Calculated properties

Hf11Au6N6 [Pmmn], (001) surface by r2SCAN (remark: on (001), next to Au) => ΔE‡_diss from H2O(g) (r²SCAN) 1.16 eV, r2SCAN activation energy for dissociation of adsorbed H2O 1.53 eV, transition-state (TS) energy for H2O splitting at the r2SCAN level 1.16 eV, r2SCAN dissociative adsorption energy of H2O (adjacent fragments) 0.60 eV
Ca4SiTe2 [I-42d] by r2SCAN+rVV10 => mean atomic volume 28.8 Å^3/atom
MgHgZn2Te4 [I-4] by r2SCAN+rVV10 => magnetization M 0.00 μB per atom
SnAs2O5 [Pbcn] by r2SCAN => modulus of elasticity in shear 43 GPa, modulus of elasticity in tension 110 GPa
Mg4Ge2Te3 [P6_3/mmc], (11-20) surface by r2SCAN+rVV10 => specific surface energy 0.59 J m⁻²
Ba2IrPtSi2 [P21] by r2SCAN => bulk elastic modulus 82 GPa
Ba2YBiO6 [R-3] by a learned potential, on slabs that it relaxed and DFT didn't => mean surface energy γ of the equilibrium morphology (slabs relaxed by ML force field, not by DFT) 1.28 J m⁻², Wulff area fraction of the main facet family from slabs relaxed with a machine-learning potential but not with DFT 35 %, Wulff shape flatness (MLIP-relaxed slabs, no DFT relaxation) 1.02, elongation of the Wulff construction from slabs optimized with a machine learning interatomic potential but not with DFT 1, equilibrium morphology sphericity (slabs optimised by ML potential, not by DFT) 0.94
Na2Si6O13 [P2_1/c] by HSE06 => theoretical band gap 6.71 eV
stannite copper zinc germanium sulfide by HSE06 => theoretical band gap 1.64 eV [experiment: band gap 2.25 eV (stannite, 300 K, direct)]
CsLa2ThSb2Te2 [R-3m] by r2SCAN+rVV10 => bulk elastic modulus 43 GPa
TiTa2C2 [C2/c] by r2SCAN => magnetization M 0.00 μB per atom
Y2Zr4C5F2 [R-3m] by r2SCAN+rVV10 => E_form -1.64 eV atom⁻¹